Computed values

GaMo₂C MAX phase (P6₃/mmc, No. 194); DFT-LDA; V/N 12.8 Å^3/atom